Q: What does harmonic transition-state theory on r2SCAN+rVV10//rev-vdW-DF2 give for the reaction SiClI3* → SiI3* + Cl* on Co/Si-terminated CoSi(100) (remark: the same calculation in rev-vdW-DF2 missed its lab check on barriers; an adsorbate has partly split; the slab's lower magnetic state isn't used)?
A: The log10 of the forward rate constant in s⁻¹ (200 °C) is -0.3, the log10 of the forward rate constant in s⁻¹ (300 °C) is 2.0 and the log10 of the forward rate constant in s⁻¹ (400 °C) is 3.5.

Task: estimate the harmonic transition-state theory on RPBE//rev-vdW-DF2 result for the reaction SiCH3* → CH3* + Si* on Si-terminated C54-TiSi2(111) (remark: the surface itself rearranges).
Answer: log10 of the forward rate constant in s⁻¹ (200 °C) -0.7, log10 of the forward rate constant in s⁻¹ (300 °C) 1.6, log10 of the forward rate constant in s⁻¹ (400 °C) 3.2 and log10 of the backward rate constant in s⁻¹ (300 °C, per site at unit coverages) 5.1

Q: What does harmonic transition-state theory on optB88-vdW//rev-vdW-DF2 give for the surface reaction Al(C2H5)3* + TiCl4* → Al(C2H5)3Cl* + TiCl3* on the Al-terminated γ-TiAl(110) surface (remark: the same calculation in rev-vdW-DF2 missed its lab check on barriers)?
A: The log10 of the forward rate constant in s⁻¹ (200 °C, per site at unit coverages) is 3.1, the log10 of the forward rate constant in s⁻¹ (300 °C, per site at unit coverages) is 5.0, the log10 of the forward rate constant in s⁻¹ (400 °C, per site at unit coverages) is 6.3 and the log10 of the backward rate constant in s⁻¹ (300 °C, per site at unit coverages) is 6.1.

Task: estimate the harmonic transition-state theory on rev-vdW-DF2 result for B–F bond scission of BF* to B* + F* over Mo(110) (remark: this method missed its lab check on barriers).
Answer: log10 of the forward rate constant in s⁻¹ (200 °C) -2.7, log10 of the forward rate constant in s⁻¹ (300 °C) 0.0, log10 of the forward rate constant in s⁻¹ (400 °C) 1.8 and log10 of the backward rate constant in s⁻¹ (300 °C, per site at unit coverages) 3.5

Q: What does harmonic transition-state theory on r2SCAN+rVV10//rev-vdW-DF2 give for the reaction acac* + CH3OH* → Hacac* + CH3O* on Ru(10-11) (Hacac: acetylacetone (enol), acac: acetylacetonate) (remark: the same calculation in rev-vdW-DF2 missed its lab check on barriers)?
A: The log10 of the forward rate constant in s⁻¹ (200 °C, per site at unit coverages) is 7.0, the log10 of the forward rate constant in s⁻¹ (300 °C, per site at unit coverages) is 7.9, the log10 of the forward rate constant in s⁻¹ (400 °C, per site at unit coverages) is 8.6 and the log10 of the backward rate constant in s⁻¹ (300 °C, per site at unit coverages) is 8.1.

Q: What does harmonic transition-state theory on r2SCAN+rVV10//rev-vdW-DF2 give for decomposition of adsorbed SiCl2CH3 to adsorbed CH3 and adsorbed SiCl2 on Ni/Si-terminated NiSi(111) (remark: the same calculation in rev-vdW-DF2 missed its lab check on barriers)?
A: The log10 of the forward rate constant in s⁻¹ (200 °C) is 3.1, the log10 of the forward rate constant in s⁻¹ (300 °C) is 4.8, the log10 of the forward rate constant in s⁻¹ (400 °C) is 5.9 and the log10 of the backward rate constant in s⁻¹ (300 °C, per site at unit coverages) is -0.1.

Q: What does harmonic transition-state theory on optB88-vdW//rev-vdW-DF2 give for *TiI4 → *TiI3 + *I on the Si/Ti-terminated Ti5Si3(0001) facet (remark: the same calculation in rev-vdW-DF2 missed its lab check on barriers; its magnetic state may differ from rev-vdW-DF2's; the program warned about an electronic state; the barrier may be far too high, as the path may not begin at the reactant's lowest pose; it probably has a faster way to split)?
A: The log10 of the forward rate constant in s⁻¹ (200 °C) is 4.7, the log10 of the forward rate constant in s⁻¹ (300 °C) is 6.0 and the log10 of the forward rate constant in s⁻¹ (400 °C) is 7.0.

Task: estimate the harmonic transition-state theory on rev-vdW-DF2 result for the reaction SiN(CH3)2* + H* → HN(CH3)2* + Si* on Ru/Si-terminated CsCl-type RuSi(110) (remark: this method missed its lab check on barriers; the saddle is only one stage's, and another may be higher; DFT didn't follow the whole path).
Answer: log10 of the forward rate constant in s⁻¹ (200 °C, per site at unit coverages) -5.3, log10 of the forward rate constant in s⁻¹ (300 °C, per site at unit coverages) -2.2, log10 of the forward rate constant in s⁻¹ (400 °C, per site at unit coverages) -0.1 and log10 of the backward rate constant in s⁻¹ (300 °C, per site at unit coverages) 4.3

Q: What does harmonic transition-state theory on rev-vdW-DF2 give for the reaction Mo(N(CH3)2)(NH3)* → Mo(HN(CH3)2)(NH2)* on Mo/N-terminated β-Mo2N(001) (remark: this method missed its lab check on barriers)?
A: The log10 of the forward rate constant in s⁻¹ (200 °C) is -0.2, the log10 of the forward rate constant in s⁻¹ (300 °C) is 2.3, the log10 of the forward rate constant in s⁻¹ (400 °C) is 4.1 and the log10 of the backward rate constant in s⁻¹ (300 °C) is 1.5.

Q: What does harmonic transition-state theory on RPBE//rev-vdW-DF2 give for the reaction MoOCl* → MoCl* + O* on Si-terminated hexagonal MoSi2(10-11)?
A: The log10 of the forward rate constant in s⁻¹ (200 °C) is 12.4, the log10 of the forward rate constant in s⁻¹ (300 °C) is 12.6, the log10 of the forward rate constant in s⁻¹ (400 °C) is 12.7 and the log10 of the backward rate constant in s⁻¹ (300 °C, per site at unit coverages) is 8.2.

Q: What does harmonic transition-state theory on r2SCAN+rVV10//rev-vdW-DF2 give for Cl atom transfer from adsorbed SiCl3CH3 to the Si-terminated NiSi2(111) surface, leaving SiCl2CH3* (remark: the same calculation in rev-vdW-DF2 missed its lab check on barriers)?
A: The log10 of the forward rate constant in s⁻¹ (200 °C) is 3.5, the log10 of the forward rate constant in s⁻¹ (300 °C) is 5.0, the log10 of the forward rate constant in s⁻¹ (400 °C) is 6.0, the log10 of the backward rate constant in s⁻¹ (300 °C, per site at unit coverages) is -3.9 and the log10 of the reaction probability per collision from the gas (300 °C) is -7.8.

Task: estimate the harmonic transition-state theory on RPBE//rev-vdW-DF2 result for the surface reaction Ir(cyclo[C(CHCH3)CHCHCHCH])(cod)(ads) → Ir(cod)(ads) + cyclo[C(CHCH3)CHCHCHCH](ads) on Ir(111) (cod: 1,5-cyclooctadiene).
Answer: log10 of the forward rate constant in s⁻¹ (200 °C) 11.0, log10 of the forward rate constant in s⁻¹ (300 °C) 11.4, log10 of the forward rate constant in s⁻¹ (400 °C) 11.8 and log10 of the backward rate constant in s⁻¹ (300 °C, per site at unit coverages) 2.6

Q: What does harmonic transition-state theory on RPBE//rev-vdW-DF2 give for the reaction HCOOH* → HCO* + OH* on Rh(111) precovered with 3.0 CH2CHCH2 per nm² (1.01 nm² cell) (remark: the reactant is unbound in this method, so this means little)?
A: The log10 of the forward rate constant in s⁻¹ (200 °C) is 6.3, the log10 of the forward rate constant in s⁻¹ (300 °C) is 7.4 and the log10 of the forward rate constant in s⁻¹ (400 °C) is 8.1.

Q: What does harmonic transition-state theory on r2SCAN+rVV10//rev-vdW-DF2 give for SiI3CH3* → CH3* + SiI3* on Cu(111) (remark: the same calculation in rev-vdW-DF2 missed its lab check on barriers; the path may rise further; only an estimate, as no saddle converged; further bonds break past the saddle)?
A: The log10 of the forward rate constant in s⁻¹ (200 °C) is 11.4, the log10 of the forward rate constant in s⁻¹ (300 °C) is 11.6, the log10 of the forward rate constant in s⁻¹ (400 °C) is 11.6, the log10 of the backward rate constant in s⁻¹ (300 °C, per site at unit coverages) is 8.2 and the log10 of the reaction probability per collision from the gas (300 °C) is 0.0.

Task: estimate the harmonic transition-state theory on r2SCAN+rVV10//rev-vdW-DF2 result for Br atom transfer from adsorbed SiBrCl to the Si-terminated Mo3Si(110) surface, leaving SiCl* (remark: the same calculation in rev-vdW-DF2 missed its lab check on barriers).
Answer: log10 of the forward rate constant in s⁻¹ (200 °C) 9.4, log10 of the forward rate constant in s⁻¹ (300 °C) 10.0, log10 of the forward rate constant in s⁻¹ (400 °C) 10.4 and log10 of the backward rate constant in s⁻¹ (300 °C, per site at unit coverages) 8.8

Task: estimate the harmonic transition-state theory on optB88-vdW//rev-vdW-DF2 result for the AlH3F* + TiF3* → TiHF3* + AlH2F* step on the (110) surface of Al3Ti with Al termination (remark: the same calculation in rev-vdW-DF2 missed its lab check on barriers).
Answer: log10 of the forward rate constant in s⁻¹ (200 °C, per site at unit coverages) 9.7, log10 of the forward rate constant in s⁻¹ (300 °C, per site at unit coverages) 10.2, log10 of the forward rate constant in s⁻¹ (400 °C, per site at unit coverages) 10.6 and log10 of the backward rate constant in s⁻¹ (300 °C, per site at unit coverages) 5.1

Q: What does harmonic transition-state theory on r2SCAN+rVV10//rev-vdW-DF2 give for O atom transfer from adsorbed OSiO to the Si-terminated CoSi2(111) surface, leaving SiO* (remark: the same calculation in rev-vdW-DF2 missed its lab check on barriers)?
A: The log10 of the forward rate constant in s⁻¹ (200 °C) is -3.0, the log10 of the forward rate constant in s⁻¹ (300 °C) is -0.1, the log10 of the forward rate constant in s⁻¹ (400 °C) is 1.9 and the log10 of the backward rate constant in s⁻¹ (300 °C, per site at unit coverages) is 11.1.

Task: estimate the harmonic transition-state theory on RPBE//rev-vdW-DF2 result for H atom transfer from adsorbed AlH(CH3) to the Al-terminated Al3Ta(110) surface, leaving Al(CH3)*.
Answer: log10 of the forward rate constant in s⁻¹ (200 °C) 7.1, log10 of the forward rate constant in s⁻¹ (300 °C) 8.3 and log10 of the forward rate constant in s⁻¹ (400 °C) 9.2

Q: What does harmonic transition-state theory on rev-vdW-DF2 give for the reaction NiCl* → Ni* + Cl* on Ni-terminated δ-Ni2Si(100) (axes b < a < c) (remark: this method missed its lab check on barriers)?
A: The log10 of the forward rate constant in s⁻¹ (200 °C) is 9.9, the log10 of the forward rate constant in s⁻¹ (300 °C) is 10.3, the log10 of the forward rate constant in s⁻¹ (400 °C) is 10.7 and the log10 of the backward rate constant in s⁻¹ (300 °C, per site at unit coverages) is 11.5.

Task: estimate the harmonic transition-state theory on RPBE//rev-vdW-DF2 result for the AlH(CH3)2Cl* + NiCl* → AlH(CH3)Cl* + Ni(CH3)Cl* step on the (110) surface of NiAl with mixed Al/Ni termination (remark: the path may rise further; only an estimate, as no saddle converged).
Answer: log10 of the forward rate constant in s⁻¹ (200 °C, per site at unit coverages) 6.3, log10 of the forward rate constant in s⁻¹ (300 °C, per site at unit coverages) 7.4, log10 of the forward rate constant in s⁻¹ (400 °C, per site at unit coverages) 8.1 and log10 of the backward rate constant in s⁻¹ (300 °C, per site at unit coverages) 1.7

Task: estimate the harmonic transition-state theory on optB88-vdW//rev-vdW-DF2 result for the surface reaction NH3(ads) + F(ads) → NH2(ads) + HF(ads) on Co(0001) (remark: the same calculation in rev-vdW-DF2 missed its lab check on barriers).
Answer: log10 of the forward rate constant in s⁻¹ (200 °C, per site at unit coverages) 4.5, log10 of the forward rate constant in s⁻¹ (300 °C, per site at unit coverages) 5.8, log10 of the forward rate constant in s⁻¹ (400 °C, per site at unit coverages) 6.8 and log10 of the backward rate constant in s⁻¹ (300 °C, per site at unit coverages) 11.3

Task: estimate the harmonic transition-state theory on optB88-vdW//rev-vdW-DF2 result for the dissociation step HCp(ad) → Cp(ad) + H(ad) on the Al/Rh termination of RhAl(110) (remark: the same calculation in rev-vdW-DF2 missed its lab check on barriers).
Answer: log10 of the forward rate constant in s⁻¹ (200 °C) 4.6, log10 of the forward rate constant in s⁻¹ (300 °C) 6.1, log10 of the forward rate constant in s⁻¹ (400 °C) 7.2, log10 of the backward rate constant in s⁻¹ (300 °C, per site at unit coverages) 4.3 and log10 of the reaction probability per collision from the gas (300 °C) -0.1

Task: estimate the harmonic transition-state theory on optB88-vdW//rev-vdW-DF2 result for the reaction CCN* → C2* + N* on Al-terminated RuAl(100) (remark: the same calculation in rev-vdW-DF2 missed its lab check on barriers; a much lower path may exist).
Answer: log10 of the forward rate constant in s⁻¹ (200 °C) -11.9, log10 of the forward rate constant in s⁻¹ (300 °C) -7.6, log10 of the forward rate constant in s⁻¹ (400 °C) -4.5 and log10 of the backward rate constant in s⁻¹ (300 °C, per site at unit coverages) -5.0

Q: What does harmonic transition-state theory on RPBE//rev-vdW-DF2 give for *AlHF → *AlH + *F on the Al/Ir-terminated IrAl(110) facet (remark: a bond is so stretched that an adsorbate may be little more than its pieces)?
A: The log10 of the forward rate constant in s⁻¹ (200 °C) is -5.7, the log10 of the forward rate constant in s⁻¹ (300 °C) is -2.5 and the log10 of the forward rate constant in s⁻¹ (400 °C) is -0.3.